crystal  space group  case  functional  remark  result
wurtzite-type GaN with gadolinium substituted on 8.33% of the cation sites  -  (0001)-oriented film at +3% biaxial strain, single Ga44Gd4N48 special quasirandom structure, monodomain  LDA  not checked against measurements  piezoelectric coefficient e33 1.54 C/m2; piezoelectric coefficient e31 -0.27 C/m2; piezoelectric coefficient e15 -0.16 C/m2; e31,f -0.77 C/m2
amorphous In2O3  -  O atom (neighbours In at 2.08 Å (which has 4 O), In at 2.19 Å (4 O), In at 2.24 Å (5 O), In at 2.29 Å (7 O); 2.55 Å from the defect) at an O vacancy (charge 0; the missing O was bonded to 3 In; nearest metals In at 1.8 Å, In at 1.8 Å, In at 2.5 Å, In at 3.4 Å and In at 3.7 Å)  LAK with a full core hole on r2SCAN geometries  such values missed their lab check; a learned potential made the glass  O K-edge absorption onset shift relative to the same atom without the defect -0.70 eV; O K-edge NEXAFS centroid shift referenced to the same atom without the defect -0.17 eV
ZrO2 (T phase, P42/nmc symmetry)  -  pinned to the (001) surface mesh of the polar phase at -2% biaxial strain, own lowest-energy film orientation  PBEsol  not checked against measurements  direction-averaged optical permittivity 5.61
4H-SiC  -  S_{C}, 4H polytype, charge 0, on the C site with 4 Si at 1.88 to 1.90 Å, atom: S with 4 Si at 2.16 to 2.49 Å, part of the defect  r2SCAN ΔSCF  such values missed their lab check, which had only other elements  S 2p core-level shift with respect to S_C in the +2 charge state -1.43 eV; S 2p BE shift due to initial-state effects, relative to the S-on-C defect at q = +2 -1.42 eV; final-state relaxation contribution to the S 2p BE shift (reference: S on the C sublattice at charge +2) -0.01 eV
gas-phase dissociative ionization e⁻ + Zr(NMe2)2(OH) → Zr(NMe2)(OH) + NMe2⁺ + 2 e⁻  -  -  B2GP-PLYP-D3(BJ)//ωB97X-D3(BJ)  not checked against measurements; a ground state's spin is unsure; the ion is taken intact, though it has a lower isomer  Eth (thermochemical, 0 K) 12.91 eV
hydroxylated (101) surface of α-cristobalite SiO2, 4.9 OH nm⁻², all single silanols  -  reaction O-Hf(OMe)3* + H2O + H2O → O-Hf(OH)(OMe)2* + MeOH + H2O (co-reactant's ligand exchange; following O-H* + Hf(OMe)4 → O-Hf(OMe)3* + MeOH; the grafted Hf is bonded to one O and one OH of the surface), surface cell area 1.63 nm²  RPBE//r2SCAN+rVV10  not checked against measurements  adsorption energy of both molecules together, before reaction, negative if bound -0.62 eV; energy of reaction between isolated reactants and isolated products -0.08 eV; E(adsorbed products) − E(separated reactants), before desorption -0.54 eV; E_des (both gaseous products together) 0.46 eV
reaction Ni(EtCp)2* → Ni(cyclo[C(CHCH3)CHCHCHCH])(EtCp)* + H* on Al/Ni-terminated NiAl(110)  -  -  r2SCAN+rVV10//rev-vdW-DF2  this method puts whole depositions too far uphill  ΔEr (each adsorbed species calculated separately) -0.43 eV
Si(100)-(2×1), with one F on each dimer atom  -  Cl atom (bonded to Si of the surface) of reacted HfCl4 (split into Cl3FHf (with F from the slab, on F) and Cl (on Si)), coverage 0.85 per nm²  r2SCAN+rVV10  other products may be lower  adsorbate–substrate bond distance d(Cl–Si) 2.05 angstrom; vertical position with respect to the top non-H surface atom prior to adsorption 0.5 angstrom
Al3Lu  Pm-3m, no. 221  O_{i}  PBEsol + defect scattering theory  not checked against measurements  specific residual resistivity (dilute limit) 14.0 μΩ cm per at.%
gas-phase dissociative electron attachment e⁻ + GaCl2(OiPr) → GaCl2⁻ + OiPr  -  -  PBE0-D3(BJ)//ωB97X-D3(BJ)  not checked against measurements  Eth (thermochemical, 0 K) 0.55 eV
reaction Ni(tmeda)Cl2* → Ni(tmeda)Cl* + Cl* on Ni/Si-terminated NiSi(111)  -  tmeda: tetramethylethylenediamine  optB88-vdW//rev-vdW-DF2  this method puts whole depositions too far uphill  ΔEr (each adsorbed species calculated separately) -1.95 eV
Rh  Fm-3m, no. 225  Ru diffusion via vacancies, occupying the Rh lattice site, associated with a missing Rh atom  PBEsol on r2SCAN geometries  the same calculation in r2SCAN missed its lab check on differences between solutes  Q with thermal equilibrium vacancies 4.55 eV; extrinsic diffusion activation energy (fixed vacancy concentration) 2.38 eV
H/Si0.5Ge0.5(100)-(2×1) at a coverage of one H on each dimer atom  -  etch step (*Si)Ge(OH)3 + H2O(g) → *SiH + Ge(OH)4(g) (H2O breaking the last Ge-Si back bond; once the site has reacted with 2 H2O), initial coordination shell of the reacting Ge: 3 O at 1.78, 1.79 and 1.80 Å plus 1 Si at 2.39 Å, scissile bond 2.39 Å, supercell area 1.22 nm²  r2SCAN+rVV10  may include the relief of strain in an etched pit; one random arrangement of the alloy  length of the newly formed Si–H bond in the product 1.49 angstrom
gaseous AlMe2(SiH3)  -  name: dimethyl(silyl)aluminium  CCSD(T)//ωB97X-D3(BJ)  not checked against measurements  vertical IP 9.28 eV; adiabatic ionization potential 8.40 eV; adiabatic electron affinity (EA_a) 0.48 eV; VDE of the anion 1.18 eV
HfN  Fm-3m, no. 225  H_{i}, p(H2) = 1 bar, compound formation neglected  PBEsol on rescaled r2SCAN geometries  not checked against measurements  log₁₀ ceq (dissolved H atoms per host atom, T = 100 °C) -23.7; log₁₀ ceq (dissolved H atoms per host atom, T = 400 °C) -14.8; log₁₀ ceq (dissolved H atoms per host atom, T = 800 °C) -10.7
dissociation of adsorbed SiCl3OCH(CH3)2 into adsorbed CH3CH(CH3)O and SiCl3 on Si-terminated C49 TiSi2(021) (lattice parameters a < c < b)  -  -  rev-vdW-DF2  a lower path, on which other bonds change too, may exist  length of the breaking O-Si bond in the transition state 1.84 angstrom; modulus of the imaginary harmonic frequency of the transition structure on a rigid slab 58 1/cm; Bader charge on the adsorbate in the transition state (net) -0.56 e; ZPE correction to Ea,fwd -0.04 eV
amorphous Ga-Zn oxide (Ga:Zn = 5:1)  -  Zn atom (neighbours O at 1.88, 1.92, 1.97 and 2.00 Å; nearest metal Ga at 3.00 Å; 2.52 Å from the defect) at interstitial H (charge +1; as a hydroxyl; nearest metals Ga at 2.5 Å, Ga at 2.5 Å, Zn at 2.5 Å, Zn at 2.5 Å and Ga at 2.6 Å)  r2SCAN  not checked against measurements; a learned potential made the glass; includes a lasting rearrangement of the glass; without the cell's charged background, about 0.2 eV higher per unit of positive charge; with the core hole its sign may differ  initial-state Zn 1s core-level binding energy shift relative to the Zn average in the defect-free film -0.47 eV; initial-state Zn 1s core-level binding energy shift relative to the same atom in the defect-free structure -0.57 eV
3-atom Au cluster on bare β-Si3N4(0001)  -  unreacted with the surface  rev-vdW-DF2  the same calculation in r2SCAN+rVV10 missed its lab check; the surface is metastable, as it has a lower form; the flat form isn't level  energy of the heaped or upright form less the flat-lying form 0.73 eV
gaseous GeCpCl3⁻  -  doublet, anion of: trichloro(cyclopentadienyl)germane  ωB97X-D3(BJ)  -  smallest Cl–Ge–Cp bond angle 81 degrees; Cl-Ge-Cp angle (max.) 110 degrees
Ru  P63/mmc  O migration by the interstitial mechanism, in the slowest direction, within the (001) plane  RPBE + harmonic transition-state theory on rescaled r2SCAN geometries and vibrations  the same calculation in r2SCAN missed its lab check on diffusivities; reaching this path from the most stable site may cost more  common logarithm of the diffusion constant in m² s⁻¹ at 100 °C -23.7; common logarithm of the diffusion constant in m² s⁻¹ at 400 °C -15.9; common logarithm of the diffusion constant in m² s⁻¹ at 800 °C -12.3; diffusion activation energy Q (from the slope of the Arrhenius plot at 400 °C) 1.30 eV; log₁₀ of the diffusivity prefactor in m²/s at 400 °C -6.2
bare W(110)  -  O atom (in CO; bonded to C) of reacted Mo(CO)6 (split into C5MoO5 (on W) and CO (on W)), coverage 0.88 per nm²  r2SCAN ΔSCF on r2SCAN+rVV10 geometries  its lab check passed, but had no case like this; other products may be lower  O 1s core-level binding energy relative to EF (calibrated against one experimental peak) 530.97 eV
bare Cu(111)  -  reaction HfCp(NMe2)3 → Hf(C5H5)(NMe2)2* + NMe2* (HfCp(NMe2)3 = (cyclopentadienyl)tris(dimethylamido)hafnium) at a full inhibitor layer of 1-octanethiol (bound by OctSH → C8H17S* + ½ H2; 6.1 per nm²), 1.48 nm² cell, gas at 10 Pa  transition-state theory on optB88-vdW//r2SCAN+rVV10  not checked against measurements; a surface atom is drawn up, over an unknown barrier; from a constrained structure, not a true saddle; its electronic state is in doubt; the final products' energy is unknown; with estimated vibrations  log10 of the site-normalised net rate (s⁻¹) at 150 °C, parallel reactions not considered -48.2; log10 of the site-normalised net rate (s⁻¹) at 250 °C, parallel reactions not considered -40.0; log10 of the site-normalised net rate (s⁻¹) at 350 °C, parallel reactions not considered -34.5
splitting of surface-bound NH2N into surface-bound NHN and one hydrogen adatom on the (001) face of beta-Mo2N terminated by molybdenum and nitrogen  -  -  optB88-vdW//rev-vdW-DF2  the same calculation in rev-vdW-DF2 missed its lab check  activation energy from the adsorbed reactant 0.76 eV
pristine RuAl(110)  -  surface Ru atom (bonded to 6 Al and 4 Ru, and to 3 C and Ru of the adsorbate; 0.4 Å above the adsorbate-free surface's top heavy atom) beside intact adsorbed Ru(EtCp)2, adsorbed at an areal density of 1.00/nm²  RPBE ΔSCF on r2SCAN+rVV10 geometries  its lab check passed, but had no case like this; partly dissociated, with a bond stretched by over 18%; its calibration, in a metal, may not carry over; at best metastable, as a reacted form is lower  Ru 3d5/2 core-level binding energy relative to EF (calibrated against one experimental peak) 279.46 eV
gaseous Zr(OMe)3(SMe)  -  name: (methanethiolato)trimethoxozirconium  binary-encounter-Bethe (BEB) theory on Hartree-Fock orbitals with an ωB97M-V threshold  not checked against measurements; Hartree-Fock's electronic state may differ from DFT's  kiz (Maxwellian, Te = 2 eV) 7.1e-16 m³/s; kiz (Maxwellian, Te = 3 eV) 5e-15 m³/s; kiz (Maxwellian, Te = 5 eV) 3.1e-14 m³/s; kiz (Maxwellian, Te = 10 eV) 1.6e-13 m³/s
amorphous HfO2 with 6.7 OH per nm²  -  reaction O-H* + SiMe2(NMe2)2 → O-SiMe2(NMe2)* + HNMe2 (SiMe2(NMe2)2 = bis(dimethylamino)dimethylsilane), 1.19 nm² cell  optB88-vdW//r2SCAN+rVV10  not checked against measurements; one patch of a glass that a learned potential made; other bonds change too  ΔE, separated reactants → separated products -0.86 eV; desorption energy of the gaseous by-product 0.63 eV
hydroxylated wurtzite ZnO(0001), with 5.6 bridging OH per nm², after replacing 1.8 OH per nm² by F  -  reaction OH(surface) + HF(g) → F(surface) + H2O(g), 1.08 nm² cell  r2SCAN+rVV10  not checked against measurements; the polar slab has an unscreened field  cumulative average reaction energy up to this coverage, starting from zero -0.49 eV; coverage-averaged reaction energy, 0.9 nm⁻² → this coverage -0.52 eV
gas-phase ligand exchange Cu(Me-amd) + AlCl3 → CuCl + Al(Me-amd)Cl2  -  Me-amd: N,N'-dimethylacetamidinate  ωB97X-D3(BJ)  -  length of the reacting Cu–N bond in the first reactant 2.03 angstrom; Mayer bond order of the reacting Cu-N bond in the first reactant 0.94; first reactant's Hirshfeld charge on copper 0.38 e; bond distance d(Al–Cl) (reactant 2, reacting bond) 2.07 angstrom; BO_Mayer(Al–Cl) of the reacting bond in reactant 2 1.27; Al Hirshfeld charge (reactant 2) 0.54 e
gaseous TaH3  -  name: tantalum trihydride  PBE0-D3(BJ)//ωB97X-D3(BJ)  not checked against measurements  vertical IP 7.99 eV; adiabatic ionization potential 7.80 eV; EA_vert 0.80 eV; adiabatic electron affinity (EA_a) 0.93 eV; VDE of the anion 1.11 eV
gaseous hexane  -  C atom (bonded to 2 H and 2 C; the higher in binding energy of 2 such; one of 2 alike), gas phase, single molecule  RPBE ΔSCF on r2SCAN+rVV10 geometries  -  C 1s BE (vs. E_vac, one-point calibration to experiment) 290.37 eV; C 1s BE shift from C with 4 bonded H neighbors in CH4 vapor -0.47 eV
low-density amorphous structure of InGaZnO4 at 5.53 grams per cubic centimetre  -  O atom (bonded to 3 In and 1 Ga; to 2 In and 1 Ga without the defect; 2.65 Å from the defect) at an O vacancy (charge 0; the missing O was bonded to 2 In and 2 Ga; nearest metals Ga at 1.7 Å, In at 1.8 Å, In at 2.4 Å, Ga at 2.5 Å and In at 3.3 Å)  r2SCAN  such values missed their lab check; a learned potential made the glass  nuclear quadrupole coupling constant C_Q of ¹⁷O 2.77 MHz; electric field gradient asymmetry parameter 0.83
BCl on the (110) surface of molybdenum precovered with 23.2 boron atoms per nm²  -  1.12 nm² surface supercell  RPBE//rev-vdW-DF2  the same calculation in rev-vdW-DF2 missed its lab check on clean surfaces  formation energy relative to BH3(g), HCl(g) and H2(g) -2.20 eV; change in adsorbate binding energy from the clean surface (positive = weakened, negative = strengthened) -0.23 eV